Computed values

h-BN, Er on B's site
functional: r2SCAN+rVV10
Bader charge of the Er atom in charge state 0: 1.90 e
Bader charge of the Er atom in charge state -1: 1.83 e

wurtzite ZnO (P63mc), Er on Zn's site
functional: DFT (r2SCAN)
Bader charge of the Er atom in charge state +1: 2.10 e

HfZrO4 (P-1), Er on Zr's site, an ordered alloy
functional: DFT (r2SCAN)
Bader charge of the Er atom in charge state +1: 2.20 e
Bader charge of the Er atom in charge state -1: 2.20 e

molybdenite (MoS<sub>2</sub>) (P6<sub>3</sub>/mmc, hexagonal), Er<sub>Mo</sub> center
functional: r2SCAN+rVV10
Bader charge of the Er atom in charge state 0: 1.67 e
Bader charge of the Er atom in charge state -2: 1.63 e
Bader charge of the Er atom in charge state -3: 1.61 e

4H-SiC, Er<sub>Si</sub> center, Wyckoff 2a site, 4-fold coordinated by C, mean neighbour distance 1.88 Å
functional: DFT (r2SCAN)
Bader charge of the Er atom in charge state +1: 1.77 e
Bader charge of the Er atom in charge state 0: 1.74 e
Bader charge of the Er atom in charge state -1: 1.73 e

bixbyite indium sesquioxide (Ia-3, #206), Er on the In site, 24d site, 6-fold O coordination, mean distance 2.19 Å
functional: DFT (r2SCAN)
Bader charge of the Er atom in charge state 0: 2.19 e

zinc blende CdS (F-43m, cubic), Er<sub>Cd</sub> center
functional: DFT (r2SCAN)
Bader charge of the Er atom in charge state +1: 1.94 e

2H-WSe<sub>2</sub>, Er<sub>W</sub> center
functional: r2SCAN+rVV10
Bader charge of the Er atom in charge state -2: 1.57 e
Bader charge of the Er atom in charge state -3: 1.55 e